DFT-LDA run on Al2GaSe2S, atomically thin sheet finished: E_vac − E_VBM = 6.00 eV
HSE06@PBE run on ordered Mo0.5W0.5Se2 (C2/m, #12), atomically thin sheet, 1 layer finished: E_vac − E_VBM = 5.32 eV